Calculated properties

formula, space group, case, functional, result
BaUTe₄, C2/m, -, PBEsol, atomic volume 32.6 Å^3/atom
KIrF₆, -, "(112̄0) slab, thickness: approx. 8 Å, indexing: ordered cell, substitution: Br for outermost F", LDA, E_vac − E_VBM 6.06 eV
HfTiGa2, P4/mmm, "Mo substituting for Hf, 1 in 8", HSE06, density of electronic states g(E) within roughly 0.4 eV on either side of the Fermi level 0.445 states/eV per atom
CsBiSTe(112̄0) surface, R3m, thickness t = 10.9 Å, LDA, computed E_g 1.15 eV
Rh₅PdSe₈, I4̄m2, "neutral Se on the Rh site (6-fold site), 28-atom supercell", r²SCAN+SOC, density of electronic states g(E) within roughly 0.4 eV on either side of the Fermi level 0.483 states/eV per atom
Au6InSn3, Cmc21, "neutral Sn vacancy (5-fold site), 40-atom cell", PBEsol, average outward displacement of the defect's nearest neighbors -0.095 angstrom; maximum atomic displacement in the host lattice 0.688 angstrom
BaLaNO(100) surface, Pca2₁, thickness t = 11.1 Å, PBEsol, surface energy σ 0.63 J/m²
Ba2Ir2AlIn7, P2/m, -, r²SCAN, average bond length from In to its 2 closest atoms 2.837 angstrom; average bond length from Al to its 2 closest atoms 2.393 angstrom